{"formula": "Ir(111) surface with a 1/4 ML (2×2) oxygen overlayer in fcc hollow sites", "case": "surface Ir atom (bonded to O and 9 Ir, and to N of the adsorbate; 1.1 Å below the adsorbate-free surface's top heavy atom; one of 2 alike) beside intact adsorbed NH, adsorbate coverage of 0.98 per nm²", "xc": "r²SCAN ΔSCF on r²SCAN+rVV10 geometries", "core-level Ir 4f7/2 binding energy (from the Fermi level, calibrated to one measured line) [eV]": 61.03, "core-level Ir 4f7/2 binding-energy shift (relative to the substrate's own line) [eV]": 0.22, "initial-state part of the Ir 4f7/2 shift (relative to the substrate's own line) [eV]": 0.13, "final-state (screening) part of the Ir 4f7/2 shift (relative to the substrate's own line) [eV]": 0.09}